{"formula": "aqueous [TaCl6]⁻", "case": "octahedral, singlet", "xc": "ωB97M-V/SMD//B3LYP-D4 with no outer waters", "intrinsic atomic orbital (IAO) charge of the Ta atom [e]": 1.31, "mean IAO charge of the coordinated chlorine atoms [e]": -0.39}
{"formula": "aqueous [Ta(H3SiO4)2(OH)3(H2O)]", "case": "distorted octahedral, singlet, ligand bound by 2 O, protonated at O ×6; ligand, in any protonation state: silicate", "xc": "ωB97M-V/SMD//B3LYP-D4 with no outer waters", "intrinsic atomic orbital (IAO) charge of the Ta atom [e]": 2.01, "mean IAO partial charge per coordinated H₃SiO₄ [e]": -0.49, "mean IAO charge of the hydroxo ligands [e]": -0.39, "aqua ligand charge (IAO) [e]": 0.14, "charge of the most positive hydrogen atom in the intrinsic atomic orbital basis [e]": 0.435}
{"formula": "aqueous species TaO(H₃SiO₄)(OH)₃(H₂O)⁻", "case": "distorted octahedral, singlet, ligand bound by 1 O, protonated at O ×3; ligand, in any protonation state: silicate", "xc": "ωB97M-V/SMD//B3LYP-D4 with no outer waters", "intrinsic atomic orbital (IAO) charge of the Ta atom [e]": 1.88, "IAO fragment charge of the H₃SiO₄ ligand [e]": -0.62, "mean IAO charge of the hydroxo ligands [e]": -0.49, "IAO charge on the oxo ligand [e]": -0.85, "aqua ligand charge (IAO) [e]": 0.07, "charge of the most positive hydrogen atom in the intrinsic atomic orbital basis [e]": 0.424}
{"formula": "[Ta(C₆H₄O₂)₂(OH)(H₂O)₂] dissolved in water", "case": "pentagonal bipyramidal, singlet, ligand bound by 4 phenolic O; ligand, in any protonation state: catecholate", "xc": "ωB97M-V/SMD//B3LYP-D4 with no outer waters", "intrinsic atomic orbital (IAO) charge of the Ta atom [e]": 1.98, "mean intrinsic atomic orbital charge per catecholate ligand [e]": -1.02, "average intrinsic atomic orbital (IAO) charge per coordinated water molecule [e]": 0.21, "q_IAO(OH ligand) [e]": -0.36, "charge of the most positive hydrogen atom in the intrinsic atomic orbital basis [e]": 0.449}